Simulation summary

Calculations on the (100) ordered In0.5Al0.5N surface (space group Pmn2_1) (slab thickness = 8.2 Å) with DFT (PBEsol) yield an ionization energy of 5.44 eV.